Simulation summary

CaCN2 (R-3m), (11-20) surface, 3.7 Å film
functional: r²SCAN
surface energy per unit area: 0.63 J m-2

scandium aluminum oxide (ScAl3O6) (P-3m1), (10-10) facet, slab thickness = 8.2 Å
functional: HSE
electron affinity (EA): 2.68 eV

CdGeSe2 (R3m), two-dimensional crystal, 2 monolayers
functional: LDA
remark: doubtful
vacuum work function: 6.05 eV

manganese zinc telluride (MnZnTe2) (P-3m1), (10-10) facet, slab thickness = 10.7 Å
functional: MACE-MPA-0 (machine-learned potential)
surface energy per unit area: 0.21 J m-2

ordered CdS0.8Se0.2(11-20) surface (R3m), slab thickness = 6.2 Å
functional: PET-OMat-S (machine-learned potential)
surface energy per unit area: 0.35 J m-2

Si4C3Ge (P-4m2), neutral fluorine in an interstitial position (F_i), calculated in a cell of 32 atoms
functional: LDA
electronic DOS in a window of about ±0.4 eV centered on the Fermi energy: 0.153 states/eV per atom

ordered Hf0.5Zr0.5Au2 (C2/m)
functional: GGA-PBEsol
calculated band-gap energy: 0.00 eV

tetragonal rutile SnO2, neutral missing oxygen atom (VO), 24-atom simulation cell, Sn-rich chemical potentials
functional: PET-OMat-S+D3(BJ) (machine-learned potential)
formation enthalpy: 1.56 eV

CsRbI2 (R-3m), (11-20) surface, 8.1 Å film
functional: revPBE
calculated minimum vertical band gap: 3.553 eV

InAgGe2O6(11-20) surface (R-3), slab thickness = 5.2 Å
functional: AM05
electron affinity (EA): 4.64 eV

PdSe (P-3m1), Au substituting for Pd, 1 in 18
functional: GGA-PBE
lattice parameter a: 3.895 Å
unit cell dimension c: 5.752 Å
average bond length at the dopant site (8 nearest neighbors): 2.773 Å
ΔV/V (per-atom volumes): 0.848 %

BAlSb2 (R3m), neutral copper in an interstitial position (Cu_i), calculated in a cell of 28 atoms
functional: GGA-PBE
maximum host-atom displacement: 0.105 Å

Au(1 1 1) surface, slab thickness = 11.8 Å
functional: r2SCAN+D3(BJ)
remark: doubtful: it includes the strain energy of another functional's geometry
surface energy per unit area: 1.28 J m-2
measured: Au (fcc, Fm-3m): mean surface energy = 1.4 J/m²

ordered Sn0.5Si0.25Ge0.25S2 (C2)
functional: r2SCAN+rVV10
remark: doubtful: it includes the strain energy of another functional's geometry
ΔE_mix vs. C2 SiGe3S8 and C2 Sn3SiS8: -7.029 meV atom⁻¹

lutetium yttrium nitride (Lu2YN3) (Immm), (0 1 0) facet, slab thickness = 9.6 Å
functional: r²SCAN
surface energy per unit area: 1.25 J m-2

Ge5Sn (P3m1), neutral missing germanium atom (VGe) (site 3 of 5), 24-atom simulation cell, Sn-rich chemical potentials
functional: PW91
remark: doubtful: it includes the strain energy of another functional's geometry
formation enthalpy: 1.85 eV